DFT results

According to LDA, Pb4SeTe3 in R-3m (+2.4% biaxial strain in the (0001) plane) has an a-axis lattice constant of 4.565 Å, a unit cell dimension c of 42.45 Å, a density of 8.391 g/cc, a mean nearest-neighbour (NN) spacing of 3.157 Å, a shortest Te–X distance (X in the first shell) of 3.206 Å and a distance from tellurium to the furthest atom in its first coordination sphere of 3.213 Å.
According to PBEsol, tetragonal In₂Al₅As₇ in I4̄m2 (+3% biaxial strain in the (110) plane) has an a-axis lattice constant of 4.097 Å, a unit cell dimension c of 41.73 Å, a density of 4.224 g/cc, a mean nearest-neighbour (NN) spacing of 2.513 Å, a shortest As–X distance (X in the first shell) of 2.487 Å and a distance from arsenic to the furthest atom in its first coordination sphere of 2.633 Å.
According to rev-vdW-DF2, hexagonal NbMoSe₂Te₂ in P6̄m2 (-2% biaxial strain in the (0001) plane) has an a-axis lattice constant of 3.424 Å, a unit cell dimension c of 13.49 Å, a density of 7.297 g/cc, a mean nearest-neighbour (NN) spacing of 2.660 Å, a shortest Mo–X distance (X in the first shell) of 2.718 Å and a distance from molybdenum to the furthest atom in its first coordination sphere of 2.718 Å.
According to PBEsol, monoclinic In₂Au₂O₃S₃ in C2 (-2% biaxial strain in the (100) plane) has an a-axis lattice constant of 13.20 Å, a cell parameter along the b axis of 3.959 Å, a unit cell dimension c of 8.184 Å, a density of 7.413 g/cc, a mean nearest-neighbour (NN) spacing of 2.080 Å and a shortest O–X distance (X in the first shell) of 2.058 Å.
According to PBE, orthorhombic TiNbAl₆ in Cmmm (-1.5% uniaxial strain along [100]) has an a-axis lattice constant of 5.358 Å, a cell parameter along the b axis of 8.668 Å, a unit cell dimension c of 5.444 Å, a density of 3.975 g/cc, a mean nearest-neighbour (NN) spacing of 2.679 Å and a shortest Nb–X distance (X in the first shell) of 2.679 Å.
At the LDA level, TaMo5 in P2/m shows an a-axis lattice constant of 2.712 Å, a cell parameter along the b axis of 4.416 Å, a unit cell dimension c of 7.672 Å, a density of 11.94 g/cc, a mean nearest-neighbour (NN) spacing of 2.681 Å and a conventional unit-cell parameter β of 90.08 °.
According to r2SCAN, tetragonal Cd₅SeTe₄ in I4/mmm (at 1 GPa) has an a-axis lattice constant of 4.220 Å, a unit cell dimension c of 30.05 Å, a density of 7.146 g/cc, a mean nearest-neighbour (NN) spacing of 2.917 Å, a shortest Se–X distance (X in the first shell) of 2.808 Å and a distance from selenium to the furthest atom in its first coordination sphere of 2.984 Å.
According to PBE+D3(BJ), InGa5Al2Se8 in P3m1 (+1.5% biaxial strain in the (0001) plane) has an a-axis lattice constant of 3.852 Å, a unit cell dimension c of 31.95 Å, a density of 4.648 g/cc, a mean nearest-neighbour (NN) spacing of 2.506 Å, a shortest Ga–X distance (X in the first shell) of 2.455 Å and a distance from gallium to the furthest atom in its first coordination sphere of 2.615 Å.